* Al₃CrO₈Zn₂ (space group R-3m, rhombohedral): MS-B86bl maximum site-projected spin moment 2.871 μB
* Ti2HfVN4 (space group R3m), -1.5% biaxial strain in the (0001) plane: MACE-MPA-0 (machine-learned potential) energy difference ΔE with respect to the unstrained lattice 5.505 meV per atom, mean in-plane stress σ∥ (positive = tensile) -5.906 GPa
* HfNZr₂ (space group Immm, orthorhombic): DFT-LDA density of states N(E) averaged over approximately EF ± 0.2 eV 0.591 states/eV per atom, avg. Fermi velocity vF 3.634 10⁵ m/s
* BaO₈V₃ (space group C2/m, monoclinic): DFT-LDA magnetic moment per atom 0.08 μB/atom
* Zn3S2Te (space group P63mc): GAM computed electronic band gap 0.63 eV
* FSSc (space group P4/nmm, tetragonal): r2SCAN meta-GGA volume per atom 13.7 Å³/atom
* CuPtI6 (space group C2/m): r²SCAN+D3(BJ) computed electronic band gap 0.00 eV
* Al₅AsP₂Sb₂ (space group R3m, rhombohedral), R3m order with 21% unlike pairs: HSE06 hybrid DFT theoretical density 3.524 g cm⁻³, mean NN distance 2.462 Å, unit-cell parameter a 4.089 Å, c-axis length 100.6 Å
* Ca₃Cd₂Cu₂P₄ (space group P-3m1, trigonal), on the lattice of Ca3Cu2Zn2P4: r2SCAN meta-GGA shear modulus (VRH average) 56.22 GPa, isotropic Young's modulus in the Voigt–Reuss–Hill (VRH) scheme 141.4 GPa, elastic modulus C11 200.7 GPa, elastic modulus C12 72.79 GPa, elastic modulus C13 56.78 GPa
* Co₇La₃Pd₂ (space group R-3m, rhombohedral): optB88-vdW magnetic moment per atom 0.63 μB/atom
* As₃BGa₂ (space group Cmc2₁, orthorhombic): r2SCAN meta-GGA hole effective mass (harmonic mean over directions) 0.180 m₀
* NaCl-type cadmium selenide, +3.6% shear strain between [110] and [001]: HSEsol energy difference ΔE with respect to the unstrained lattice 2.883 meV per atom, shearing stress 1.151 GPa